Simulation summary

Crystal, Space group, Case, Method, Remark, Result, experimental value
orthorhombic ordered Ga0.8Al0.2Sb0.6As0.4, #44, -, MACE-MPA-0 (machine-learned potential), -, shear modulus (VRH average) 27.10 GPa; Hill-averaged Young's modulus 69.08 GPa; maximum zone-centre vibrational frequency of the computational cell 306.0 1/cm; alloy formation enthalpy from the Imm2 parent compounds Ga4AlSb5 and Ga4AlAs5 21.72 meV/atom; ν_VRH 0.275; empirically predicted hardness HV 4.092 GPa, -
RhCo, P-6m2, "(11-20) surface, 3.9 Å film", PBE, doubtful: it includes the strain energy of another functional's geometry, surface energy 2.6 J/m², -
rhombohedral antimony, #166, "Pb substitutional, substituted fraction x = 1/32", LAK, doubtful, DOS near EF (about ±0.4 eV) 0.187 states/eV per atom, -
orthorhombic ordered TaAs0.5P0.5(010) slab, #44, film 5.1 angstroms in thickness, PBEsol, -, work function 4.6 eV, -
GeBiSbTe4, -, 2D form, PBE, doubtful, EA 4.5 eV, -
orthorhombic IrPtGe2(100) slab, #31, film 3.7 angstroms in thickness, PBE, doubtful: it includes the strain energy of another functional's geometry, surface energy 1.0 J/m², -
GeSe2 (germanium diselenide), -, "neutral Ge monovacancy in a sheet, 36-atom cell, Ge-rich growth conditions", PBE, -, formation energy 3.2 eV, -
SnSiO4, I41/amd, "(110) surface, 11.6 Å film", PBEsol, -, EA 6.2 eV, -
tetragonal K2PdH4, #139, "neutral Pd monovacancy, 35-site supercell, all Δμ = 0 relative to the elemental phases", PET-OMat-S (machine-learned potential), -, formation energy 0.5 eV, -
rhombohedral HfZr3CN3, #160, "Ta at the Zr position (site 2 of 3), substituted fraction x = 1/12", PBE, -, DOS near EF (about ±0.4 eV) 0.305 states/eV per atom, -
rhombohedral GeI2 (germanium diiodide), #166, -, LDA, -, shear modulus (VRH average) 10.11 GPa; Hill-averaged Young's modulus 25.92 GPa; elastic modulus C11 45.61 GPa; elastic modulus C12 13.81 GPa; elastic modulus C13 10.07 GPa; elastic modulus C33 26.32 GPa, -
InAl3As3P, Cm, -, r²SCAN, -, theoretical band-gap energy 1.8 eV, -
cubic ZnPt(001) slab, #198, film 9.7 angstroms in thickness, PBE, -, work function 4.9 eV, -
orthorhombic LiCl (lithium chloride), #71, "neutral Xe in an interstitial position, 32-atom supercell at -2% (110) epitaxial strain", HSE06@PBE, -, theoretical widest gap in the density of states around EF 6.336 eV; theoretical HOMO-LUMO gap 6.336 eV, "undoped LiCl (rock-salt, Fm-3m): band gap = 9.5 eV (approximate)"
MoSSe, -, "Cl at the Se position in a sheet, 8.33% Cl doping", LDA, -, work function 4.2 eV, -
monoclinic MgV2O6 (magnesium metavanadate), #12, "neutral O monovacancy (3-fold site), 27-atom supercell", PBE, doubtful, largest local spin magnetic moment μ_spin 1.272 μ_B, -
orthorhombic PtPdGe2(100) slab, #31, film 5.5 angstroms in thickness, r²SCAN, doubtful: it includes the strain energy of another functional's geometry, surface energy 1.2 J/m², -
rhombohedral PdIr(10-11) slab, #166, film 4.7 angstroms in thickness, PBE, -, DOS near EF (about ±0.2 eV) 1.397 states/eV per atom, -
AcN, P63mc, "Ba substituting for Ac, 1 in 18", r²SCAN, -, DOS near EF (about ±0.4 eV) 0.226 states/eV per atom, -
1T-hafnium disulfide, -, "2D form, 1 monolayer", HSE06@PBE, -, "theoretical direct gap Eg,dir 3.158 eV", -
HfTiC2, P4/mmm, "(110) surface, 4.5 Å film", rev-vdW-DF2, doubtful, DOS near EF (about ±0.2 eV) 0.097 states/eV per atom, -
orthorhombic Na2LiTe3(100) slab, #63, film 21.1 angstroms in thickness, PBEsol, -, DOS near EF (about ±0.2 eV) 0.377 states/eV per atom, -
RuIr3Si8, Cmmm, -, PBEsol, -, average volume per atom 15 Å3/atom, -
In4Se3S, Cm, -, PBE+D3, -, electron band mass 0.09 m_0, -